RPBE//r2SCAN+rVV10 run on 5-coordinated surface site of ScF3 (100), ligand transfer F* + AlCl2(CH3) → Cl* + AlFCl(CH3), which hands Cl to a top Sc atom (originally bonded to 5 F), 1.62 nm² surface cell (remark: not checked against measurements) finished: relative energy of the most stable bound configuration found, referenced to the separated reactants = -1.64 eV, ΔE_reaction, most strongly bound state found to noninteracting products = 1.73 eV